| Compound | Symmetry | Case | Method | Remark | Result |
|---|---|---|---|---|---|
| TaNb5S6 | P-31m | +3% biaxial strain in the (0001) plane | HISS | - | density of states within about 0.4 eV of the Fermi level 0.469 states/eV per atom; mean in-plane stress, positive in tension 9.282 GPa |
| Ag2SiSe3 | Cmc21 | - | r2SCAN | - | energy of formation -0.32 eV/atom |
| Ag2CdSiSe2Te2 | C2 | - | HISS+SOC | - | calculated smallest direct gap 1.524 eV; hole mass (harmonic mean over directions) 0.290 m_e |
| MoNiAs | P-62m | - | r2SCAN | doubtful: the average over energy may be far from the value at the Fermi level itself, and can even change the other way | density of states within about 0.2 eV of the Fermi level 0.778 states/eV per atom |